DFT results

When the reaction O-SiH3* + glycol → O-SiH2(OCH2CH2OH)* + H2 (co-reactant's ligand exchange; following O-H* + SiH3(NiPr2) → O-SiH3* + HNiPr2; the grafted Si is bonded to one O of the surface) on α-cristobalite SiO2(101) with 4.9 single silanols per nm² (1.63 nm² cell) is calculated with transition-state theory on HSE06-D3(BJ)//r2SCAN+rVV10 with a ωB97M-V cluster correction (remark: r2SCAN+rVV10 missed its lab check on barriers; a higher saddle may lie on the way), the log10(r/s⁻¹) per free site from the gas at 1 Torr and 100 °C is -9.8, the log10(r/s⁻¹) per free site from the gas at 1 Torr and 200 °C is -8.1, the log10(r/s⁻¹) per free site from the gas at 1 Torr and 300 °C is -7.0, the log10(r/s⁻¹) per free site from the gas at 1 Torr and 400 °C is -6.1, the log10 surface reaction rate constant (s⁻¹, from the adsorbed state, 100 °C) is -8.6 and the log10 surface reaction rate constant (s⁻¹, from the adsorbed state, 200 °C) is -4.2.
We ran transition-state theory on r2SCAN+rVV10 on the etch step (*Ge)2(*GeH)GeBr + H2O(g) → (*Ge)2GeBr(OH) + *GeH2 (H2O breaking the Ge-Ge dimer bond) on H-terminated Ge(100)-(2×1) (one H per dimer atom) (lateral cell size: 1.28 nm²) (remark: this method missed its lab check on barriers) and found that its log10(r/s⁻¹) for barrier crossing per vacant site from the gas at 1 Torr and 25 °C is -15.7, its log10(r/s⁻¹) for barrier crossing per vacant site from the gas at 1 Torr and 250 °C is -7.9, its log10(r/s⁻¹) for barrier crossing per vacant site from the gas at 1 Torr and 600 °C is -3.7, its log10 of the elementary-step rate constant in s⁻¹ from the adsorbed state at T = 25 °C is -10.7, its log10 of the elementary-step rate constant in s⁻¹ from the adsorbed state at T = 250 °C is -1.2 and its log10 of the elementary-step rate constant in s⁻¹ from the adsorbed state at T = 600 °C is 3.8.